DFT results

formula  system  method  remark  ΔE<sub>rxn</sub> (electronic) [eV]  thermodynamic driving force as ΔG of reaction at 200 °C, each gas at 1 bar [eV]  thermodynamic driving force as ΔG of reaction at 300 °C, each gas at 1 bar [eV]  thermodynamic driving force as ΔG of reaction at 400 °C, each gas at 1 bar [eV]
MoCl<sub>4</sub>(g) = Mo(s) + 2 Cl<sub>2</sub>(g)  -  r²SCAN+rVV10//rev-vdW-DF2  this method missed its lab check, putting depositions too far uphill  4.68  4.20  4.11  4.02
reaction Ru(Me-amd)2(CO)2(g) + 5 CH3CH(CH3)OH(g) → Ru(s) + 5 CH3C(CH3)O(g) + 2 CH2CO(g) + 2 N2(g) + 6 CH4(g)  Me-amd: N,N'-dimethylacetamidinate  optB88-vdW//rev-vdW-DF2  this method missed its lab check, putting depositions too far uphill  1.43  -6.11  -7.46  -8.81